DFT results

r2SCAN+rVV10 predicts that SiH3(OH) adsorbed on α-cristobalite SiO2(101) with 4.9 single silanols per nm² (coverage 0.61 per nm², intact) has a total Bader charge summed over the adsorbate atoms, net of nuclear charge of 0.02 e and an adsorption-induced change in vacuum level, ΔE_vac of -0.19 eV.
PBE0-D3(BJ)//ωB97X-D3(BJ) gives the gas-phase ion-pair formation e⁻ + Rh(MeCp)(C4H6) → Rh(MeCp)⁻ + 1,3-C4H6⁺ + e⁻ (ligand: butadiene) (remark: not checked against measurements; the double hybrid and the other functionals disagree) a thermochemical reaction threshold ΔE(0 K) of 11.41 eV.
hybrid DFT (HSE06) predicts that wz-GaN:Zn,Nb with 8.33% Zn and 4.17% Nb as percentages of all cation sites (single-domain, fully relaxed Ga₄₂Zn₄Nb₂N₄₈ supercell, one special quasi-random structure) (remark: not checked against measurements) has a stiffness tensor element c11 of 342 GPa, a stiffness tensor element c12 of 131 GPa, a stiffness tensor element c13 of 101 GPa, a stiffness tensor element c33 of 365 GPa and a stiffness tensor element c44 of 92 GPa.
DFT (r2SCAN) predicts that interstitial H in amorphous In-Ga-Zn oxide (In:Ga:Zn = 2:1:1) (charge -1, as a hydroxyl whose O is bonded to In at 2.13 Å, In at 2.18 Å, In at 2.51 Å, with the next O 1.61 Å from H) (remark: a learned potential made the glass; this method's wavenumbers just missed their lab check) has a calculated harmonic O-H stretch frequency of 2937 1/cm, a R_O-H of 1.004 angstrom and a Bader atomic charge of H of 0.63 e.
rev-vdW-DF2 in Quantum ESPRESSO on VASP's geometries gives a bilayer of α-In2Se3 (fourfold side down) on α-In2Se3 (fourfold side up) midway between AcBbA BaAcB and AcBbA CbBaC stacking (stacking notation starts at the bottom, capitals mark anions) (remark: not checked against measurements; sensitive to the choice of valence shells) an energy relative to AcBbA BaAcB stacking of 14.19 meV per unit cell.
DFT (PBEsol) gives manganese-doped wurtzite ZnO (8.33% of cation sites) (stress-free, Zn₄₄Mn₄O₄₈ SQS supercell, one configuration) (remark: not checked against measurements) an a-axis lattice constant of 3.237 angstrom and a lattice constant c of 5.229 angstrom.
ωB97M-V//ωB97X-D3(BJ) gives the gas-phase dissociation ZnMe(StBu)⁺ → ZnMe⁺ + StBu (remark: not checked against measurements) a dissociation energy D_0 of 2.46 eV.
B2GP-PLYP-D3(BJ)//ωB97X-D3(BJ) predicts that the gas-phase ion-pair formation e⁻ + AlMeCl2 → AlMeCl⁺ + Cl⁻ + e⁻ (remark: not checked against measurements) has a thermochemical reaction threshold ΔE(0 K) of 8.45 eV.
hybrid DFT (HSE06) gives carbon-site boron in 4H-silicon carbide (space group P6₃mc) (k configuration on the C sublattice, M(q = 0) = 1 μ_B, M(q = -1) = 0 μ_B) (remark: such values missed their lab check) a relaxation energy in charge state 0, from the equilibrium geometry of charge state -1 of 0.34 eV, a HR factor, q = 0, starting at the q = -1 geometry of 4.8, an effective harmonic phonon energy of the q = 0 potential energy curve in the 0/-1 configuration coordinate diagram of 61 meV, a relaxation energy in charge state -1, from the equilibrium geometry of charge state 0 of 0.42 eV, a HR factor, q = -1, starting at the q = 0 geometry of 5.4 and an effective harmonic phonon energy of the q = -1 potential energy curve in the 0/-1 configuration coordinate diagram of 71 meV.
r2SCAN with HSE06 band edges gives silicon-site yttrium in zinc-blende Ge₀.₅Si₀.₅ (space group F4̄3m) (remark: not converged with the cell's size; a charge may not be stable; less sure for a partly filled d or f shell; this method missed its lab check) a (1+/0) charge transition level above the VBM of 0.30 eV, a donor ionization energy (1+/0) of 0.79 eV, an acceptor ionization energy (0/1-) of 0.44 eV and a (0/1-) charge transition level below the CBM of 0.65 eV.
harmonic transition-state theory on RPBE//rev-vdW-DF2 predicts that the reaction Zn(C2H5)Cl* → Zn(C2H5)* + Cl* on Ni(111) (remark: no saddle, as the path falls straight to the products; a reactant or product has no intact minimum) has a lg(k_rev/s⁻¹) at 300 °C, site-normalised, unit coverages of 9.1.
PBE0-D3(BJ)//ωB97X-D3(BJ) gives the gas-phase dissociation IrCp(NMe3) → Ir(NMe3) + Cp (remark: not checked against measurements) a dissociation energy at 0 K of 3.50 eV.
HSE06 on r2SCAN geometries gives an O atom (bonded to 3 Ga at 1.85 to 2.17 Å) in Ga₂O₃ with an amorphous structure (defect-free, melt-quenched sample 4) (remark: such values missed their lab check; a learned potential made the glass) an electric quadrupole coupling constant C_Q of the O-17 nucleus of 5.79 MHz.
DFT (r2SCAN) predicts that an In atom (neighbours O at 2.04, 2.18, 2.18 and 2.22 Å; nearest metal Zn at 2.83 Å; 2.55 Å from the defect) at an O vacancy holding one H (charge 0; as H on metal; the missing O was bonded to 1 In and 3 Zn; nearest metals Zn at 1.7 Å, Zn at 1.9 Å, Zn at 2.6 Å, In at 2.7 Å and Ga at 3.2 Å) in InGaZnO₄ with an amorphous structure (remark: not checked against measurements; a learned potential made the glass; this method's Ga and In couplings were 30 to 70% too small in two measured radicals; the isotropic part lacks core polarization; this form is never the stable one in HSE06) has an isotropic part of the ¹¹⁵In hyperfine tensor of 1341 MHz, an A_min(¹¹⁵In) (hyperfine principal value of smallest magnitude) of 1277 MHz, a ¹¹⁵In HFCC (intermediate-magnitude principal component) of 1285 MHz and an A_max(¹¹⁵In) (hyperfine principal value of largest magnitude) of 1461 MHz.
DFT (r2SCAN) gives the tetragonal (P42/nmc) phase of HfO₂ doped with La on 12.5% of cation sites, with 3.12% of the O sites vacant for charge compensation (epitaxial constraint: polar phase (001), biaxial strain -2%, orientation of lowest energy for this phase, 1 SQS, Hf₂₈La₄O₆₂) (remark: the same calculation in r2SCAN+rVV10 missed its lab check; the tetragonal cell is distorted, and is tetragonal only on average) a mean static dielectric constant at fixed strain of 29.9, a static relative permittivity perpendicular to the film (constant strain, fourfold axis normal to the film) of 20.5, a lowest principal low-frequency permittivity at constant strain, electronic plus ionic of 20.4, an intermediate principal static dielectric constant at constant strain of 27.9 and a highest principal static k value at fixed strain of 41.4.
HSE06 on r2SCAN+rVV10 geometries predicts that polar orthorhombic Hf₀.₅Zr₀.₅O₂ whose cation sites are 6.25% Y and 3.12% Ce, with 1.56% of the O sites vacant to compensate (unstressed, one Zr₁₅Hf₁₄Y₂CeO₆₃ SQS, +P to −P along the lowest unconstrained path located, 32 f.u. switched) (remark: not checked against measurements) has a polarization reversal barrier of 33.3 meV per formula unit.